DFT results

Compound; Space group; System; Theory; Remark; Result
trigonal MgZnO₂; #156; neutral missing zinc atom, 36-atom supercell; GGA-PBE; -; "net spin magnetic moment per cell 2 Bohr magnetons; highest spin moment of any atom 0.268 Bohr magnetons"
orthorhombic Al₃BN₄; #36; neutral aluminum interstitial, 32-atom supercell; GGA-PBE; -; "net spin magnetic moment per cell 1 Bohr magnetons; highest spin moment of any atom 0.143 Bohr magnetons"
tetragonal K₅Te₃; #87; neutral missing potassium atom (6-fold site), 32-atom supercell; r²SCAN; -; "net spin magnetic moment per cell 1 Bohr magnetons; highest spin moment of any atom 0.179 Bohr magnetons"
trigonal PtSSe; #156; bismuth dopant on a platinum site (next to 6 Se), 1 of 8 replaced; PBE+D3(BJ); doubtful: the moment doesn't fit the electron count, so bands are partly filled on this k-mesh; "net spin magnetic moment per cell 0.529 Bohr magnetons; highest spin moment of any atom 0.034 Bohr magnetons"
GaAlN2; Cm; neutral N vacancy (site 5 of 6), 36-atom cell; GGA-PBE; -; "net spin magnetic moment per cell 0.997 Bohr magnetons; highest spin moment of any atom 0.172 Bohr magnetons"
monoclinic TaNbV₂O₁₀; #6; nitrogen dopant on an oxygen site (site 10 of 10), 10% N substitution; r²SCAN; -; "net spin magnetic moment per cell 1 Bohr magnetons; highest spin moment of any atom 0.614 Bohr magnetons"
trigonal Mo₂S₂SeTe; #156; neutral missing tellurium atom, 24-atom supercell; LDA; -; "net spin magnetic moment per cell 0.000 Bohr magnetons; highest spin moment of any atom 0.000 Bohr magnetons"
alpha-CaF₂; -; sulfur dopant on a fluorine site, 1 of 32 replaced; PBE+D3; -; "net spin magnetic moment per cell 1 Bohr magnetons; highest spin moment of any atom 0.855 Bohr magnetons"
ScIn2AlO6; R3; neutral In vacancy (site 2 of 2), 40-atom cell; revPBE; -; "net spin magnetic moment per cell 2.999 Bohr magnetons; highest spin moment of any atom 0.266 Bohr magnetons"
HfSnS3Se; P3m1; Nb substituting for Hf, 1 in 4; LDA; doubtful; "net spin magnetic moment per cell 0.055 Bohr magnetons; highest spin moment of any atom 0.025 Bohr magnetons"
α-BiFeO₃; -; neutral fluorine interstitial, 30-atom supercell; LDA; -; "net spin magnetic moment per cell 1 Bohr magnetons; highest spin moment of any atom 3.915 Bohr magnetons"
Al3PAs2; P3m1; neutral P vacancy, 24-atom cell; revPBE+D3(BJ); doubtful: the moment doesn't fit the electron count, so bands are partly filled on this k-mesh; "net spin magnetic moment per cell 0.778 Bohr magnetons; highest spin moment of any atom 0.050 Bohr magnetons"
monoclinic Ga₅As₃Sb₂; #8; neutral missing arsenic atom (site 3 of 3), 30-atom supercell; r²SCAN; doubtful: the moment doesn't fit the electron count, so bands are partly filled on this k-mesh; "net spin magnetic moment per cell 0.549 Bohr magnetons; highest spin moment of any atom 0.043 Bohr magnetons"
tetragonal Zr₂GeSiO₈; #82; tantalum dopant on a zirconium site (site 1 of 2), 1 of 8 replaced; GGA-PBEsol; -; "net spin magnetic moment per cell 0.998 Bohr magnetons; highest spin moment of any atom 0.605 Bohr magnetons"
CdI2-type MgI₂; #164; neutral missing magnesium atom, 27-atom supercell; r²SCANh; doubtful; net spin magnetic moment per cell 2 Bohr magnetons
tetragonal Sr₂ZrTiO₆; #87; nitrogen dopant on an oxygen site (6-fold site), 16.7% N substitution; WC; -; "net spin magnetic moment per cell 1 Bohr magnetons; highest spin moment of any atom 0.498 Bohr magnetons"
SnBiSbTe₄; -; neutral tin-on-bismuth antisite defect in a sheet, 28-atom supercell; GGA-PBE; doubtful: the moment doesn't fit the electron count, so bands are partly filled on this k-mesh; "net spin magnetic moment per cell 0.771 Bohr magnetons; highest spin moment of any atom 0.065 Bohr magnetons"
monoclinic HfSeS; #8; antimony dopant on a selenium site (site 1 of 2), 11.1% Sb substitution; PBE+D3(BJ); doubtful; "net spin magnetic moment per cell 0.481 Bohr magnetons; highest spin moment of any atom 0.088 Bohr magnetons"
WMoS₄; -; gallium dopant on a tungsten site in a sheet, 25% Ga substitution; GGA-PBEsol; doubtful: the moment doesn't fit the electron count, so bands are partly filled on this k-mesh; "net spin magnetic moment per cell 0.556 Bohr magnetons; highest spin moment of any atom 0.091 Bohr magnetons"
trigonal InAl₂N₃; #156; neutral missing aluminum atom (site 4 of 4), 36-atom supercell; GGA-PBE; doubtful: the moment doesn't fit the electron count, so bands are partly filled on this k-mesh; "net spin magnetic moment per cell 2.75 Bohr magnetons; highest spin moment of any atom 0.399 Bohr magnetons"
Al2SbP; P-4m2; neutral P vacancy, 32-atom cell; revTPSS; doubtful; "net spin magnetic moment per cell 0.255 Bohr magnetons; highest spin moment of any atom 0.010 Bohr magnetons"
Ga3AlS6; R3; Pb substituting for Ga (site 2 of 3), 1 in 9; GGA-PBEsol; doubtful; "net spin magnetic moment per cell 0.248 Bohr magnetons; highest spin moment of any atom 0.034 Bohr magnetons"
monoclinic Ge₃Si₃N₈; #6; gallium dopant on a germanium site (site 2 of 3), 1 of 6 replaced; HSE; doubtful; "net spin magnetic moment per cell 0.000 Bohr magnetons; highest spin moment of any atom 0.231 Bohr magnetons"
rhombohedral NiO; #166; neutral missing nickel atom, 28-atom supercell; RPBE; -; "net spin magnetic moment per cell 0.000 Bohr magnetons; highest spin moment of any atom 1.391 Bohr magnetons"
InSe; -; silicon dopant on an indium site in a sheet, 1 of 18 replaced; PBE+D3; doubtful; "net spin magnetic moment per cell 0.329 Bohr magnetons; highest spin moment of any atom 0.018 Bohr magnetons"
monoclinic SnC₃O₈; #5; aluminum dopant on a carbon site (site 1 of 2), 1 of 6 replaced; GGA-PBEsol; -; "net spin magnetic moment per cell 1 Bohr magnetons; highest spin moment of any atom 0.331 Bohr magnetons"
4H-ZnS; -; indium dopant on a zinc site (site 1 of 2), 6.25% In substitution; B3LYP; doubtful; "net spin magnetic moment per cell 0.499 Bohr magnetons; highest spin moment of any atom 0.094 Bohr magnetons"
Sr2ZrSnO6; I4/m; N substituting for O (6-fold site), 8.33% N; mBJ; -; "net spin magnetic moment per cell 1 Bohr magnetons; highest spin moment of any atom 0.692 Bohr magnetons"
cubic NiN₂O₆; #205; neutral missing oxygen atom, 36-atom supercell; GGA-PBE; -; "net spin magnetic moment per cell 8 Bohr magnetons; highest spin moment of any atom 1.584 Bohr magnetons"
rhombohedral Na₂TaNbO₆; #148; neutral sodium-on-niobium antisite defect, 40-atom supercell; GGA-PBEsol; -; "net spin magnetic moment per cell 4 Bohr magnetons; highest spin moment of any atom 0.378 Bohr magnetons"
trigonal Al₄Se₃S; #156; arsenic dopant on a sulfur site, 25% As substitution; PBE+D3; doubtful; net spin magnetic moment per cell 0.997 Bohr magnetons
GeSiC2; P3m1; neutral C vacancy (next to 4 Ge), 32-atom cell; BLYP; doubtful; "net spin magnetic moment per cell 0.423 Bohr magnetons; highest spin moment of any atom 0.138 Bohr magnetons"